Calculated properties

formula  space group  system  functional  result
NiMo3  P2/m  -  MACE-MPA-0 (machine-learned potential)  V/N 14.5 Å³/atom
In₆WO₁₂  R-3  biaxially strained by +0.75% in the (0001) plane  MACE-MPA-0 (machine-learned potential)  elastic strain energy 1.005 meV per atom; mean in-plane stress (negative in compression) 1.648 GPa